compound	symmetry	case	functional	calculated smallest valence-to-conduction band gap at the same k-point [eV]
C8H8BrNO2	P21	+4.5% shear strain between [100] and [010]	GAM	2.555
sodium lanthanum titanate (NaLaTi2O6)	P4/mmm, #123	-	DFT (PBEsol)	2.154